Simulation summary

crystal & case & functional & remark & ΔETS relative to the clean surface (gas-phase reference for both) [eV] \\
\hline
reaction Rh(acac)(cod)* → Rh(cod)* + acac* on Rh(111) precovered with 11.4 Al per nm² & 1.57 nm² cell, acac: acetylacetonate, cod: 1,5-cyclooctadiene & RPBE//rev-vdW-DF2 & the layer has a lower arrangement that the search missed; the search may have missed a lower arrangement of the layer; it binds differently on the clean surface; the clean surface's value is doubtful; the top lies below the separated reactants or products & -2.42 \\